{"formula": "MnCoNi2", "sg": "Pmm2", "case": "-3% biaxial strain in the (001) plane", "xc": "MEAM (force field)", "strain energy [meV per atom]": 15.49, "average in-plane stress (tensile positive) [GPa]": -7.681}
{"formula": "trigonal elemental selenium", "case": "+1% biaxial strain in the (0001) plane", "xc": "r²SCAN+D3(BJ)", "strain energy [meV per atom]": -0.200, "average in-plane stress (tensile positive) [GPa]": 0.204}
{"formula": "rutile-type zirconium oxide", "sg": "P42/mnm", "case": "+3.6% biaxial strain in the (001) plane", "xc": "PBEsol", "strain energy [meV per atom]": 31.84, "average in-plane stress (tensile positive) [GPa]": 10.86}
{"formula": "hafnium titanate (HfTiO4)", "sg": "Pmn21", "case": "+1.12% shear strain between [001] and [010]", "xc": "LDA", "strain energy [meV per atom]": 0.083, "shear stress σ_s [GPa]": 0.144}
{"formula": "Ge2Y2Te5", "sg": "P-3m1", "case": "-0.75% biaxial strain in the (0001) plane", "xc": "LDA", "strain energy [meV per atom]": 0.894, "average in-plane stress (tensile positive) [GPa]": -0.656}
{"formula": "CPb3", "sg": "P-4m2", "case": "+3% biaxial strain in the (001) plane", "xc": "PBE", "remark": "doubtful", "strain energy [meV per atom]": 8.873}
{"formula": "VMnNi6", "sg": "Pmm2", "case": "+4.5% shear strain between [010] and [100]", "xc": "SevenNet-0 (machine-learned potential)", "strain energy [meV per atom]": 4.254, "shear stress σ_s [GPa]": 2.692}
{"formula": "RbAlO2", "sg": "Fd-3m", "case": "+1.6% biaxial strain in the (111) plane", "xc": "PBEsol", "strain energy [meV per atom]": 5.285, "average in-plane stress (tensile positive) [GPa]": 3.307}